Simulation summary

crystal, symmetry, system, functional, remark, "near-Fermi-level density of states (DOS, window half-width ≈ 0.4 eV) [states/eV per atom]", spin polarisation near the Fermi level [%], total spin magnetic moment of the cell [μ_B]
TaMoCo5Al, Amm2, "neutral Co-on-Mo antisite, 32-atom cell", DFT-r2SCAN, "doubtful: the cells may be in different spin or electronic states, so their differences needn't come from the stated change", 0.697, -13.65, 5.66